Computed values

With r2SCAN+rVV10, we obtain for Sn2InTe3 in P-3m1 a bulk modulus of 47 GPa.
With r2SCAN+rVV10, we obtain for the (110) surface of Ba4KSb3O in I4/mcm a surface formation energy of 0.67 J/m^2.
With r²SCAN, we obtain for Cd4Ag5Li in P-1 a magnetic moment of 0.00 μB/atom.
With HSE06, we obtain for SnTi12Zr4Ba15O48 in R3m a calculated band gap of 3.54 eV.
Calculations on Ga15Mo8AsO48 in Fmm2 with r2SCANh (remark: the magnetic order is undecided) yield a magnetic moment of 0.00 μB/atom.
Calculations on MnNa2O2 in C2/c with r²SCAN yield a bulk modulus of 67 GPa.
Calculations on SrBi2Ta2O9 in I4/mmm with r2SCAN+rVV10 yield a magnetic moment of 0.00 μB/atom.
With r²SCAN, we obtain for the (001) surface of Rh2BaGe2 in I4/mmm (slab: large) a ΔE_CO* (r2SCAN) of -0.731 eV.
With r2SCAN+rVV10, we obtain for PbLa5Te4 in I4/m a V/N of 34.3 Å3/atom.
With r²SCAN, we obtain for a Co interstitial (Co_{i}) in Al2Pd5Si in Pbam a relaxation volume Ω_rel of an interstitial cobalt atom of 28.1 Å³ and a total magnetic moment of the cell with one extra Co atom relative to the pristine cell of 1.65 μ_B.
Calculations on Ga3Cu2Ho3 in Cmcm with r²SCAN yield a ρ of 8.82 g/cm³, a signed distance to the hull of all other phases (positive above) of 16 meV/atom and an electronic DOS g(EF) of 0.52 per eV per atom.
With r2SCAN+rVV10, we obtain for Bi2(SeO3)2(SeO4) in C2/c a hole polaron level depth (ε_pol − E_VBM) of 1.77 eV and an EST (hole) of 0.723 eV.
With r2SCAN+rVV10, we obtain for Zn4TeSe3 in R3m a ρ of 5.46 g/cm³, a signed distance to the hull of all other phases (positive above) of 23 meV/atom and an atomization energy per atom of 2.90 eV atom⁻¹.
With r²SCAN, we obtain for a dilute Li solute in MgZr3N4 in I4/mmm a dilute heat of solution of Li of -1.56 eV, a solution energy of Li at the solubility limit of -0.07 eV and a relaxation volume of the Li solute of -0.9 Å³.
Calculations on the (100) surface of Bi6In2Sr5 in Pbam with r²SCAN yield a r2SCAN molecular adsorption energy of H2O of -1.05 eV.
With RPBE, we obtain for the (210) surface of NiCrP in Pnma a N adsorption energy (RPBE) of 0.76 eV.
Calculations on Al2Ag2TeSe3 in C2 with HSE06 yield a calculated band gap of 2.20 eV.
Calculations on stannite-type CdCu2SiTe4 with DD-r2SCANH with spin-orbit coupling yield a DD-r2SCANH minimum direct gap minus fundamental gap of 0.04 eV.
With r²SCAN, we obtain for a H interstitial (H_{i}) in Zr5CN4 in R-3m a H binding energy (one added atom) of -1.36 eV, a relaxation volume Ω_rel of an interstitial hydrogen atom of 2.4 Å³ and a total magnetic moment of the cell with one extra H atom relative to the pristine cell of 0.00 μ_B.
Calculations on LuLaO2 in R-3m with r2SCAN+rVV10 yield a ρ of 9.67 g/cm³, a signed distance to the hull of all other phases (positive above) of 35 meV/atom, an atomization energy per atom of 6.83 eV atom⁻¹ and an electronic DOS g(EF) of 0.16 per eV per atom.
Calculations on a neutral Ge vacancy defect (VGe) in PdGeTe4 in P2/m (in the germanium-rich limit) with r2SCAN+rVV10 yield a ΔEf of 0.79 eV.
With r²SCAN, we obtain for LiKSe in P4/nmm a ΔHf of -1.41 eV atom⁻¹.
Calculations on AlInNa2Te4 in I-4 with HSE06+D3 yield a V/N of 32.6 Å3/atom.
Calculations on VAl2O5 in Cmcm (start: r²SCAN+U) with DFT (r2SCAN+U) yield a r²SCAN+U bandgap before the G₀W₀ correction of 0.66 eV.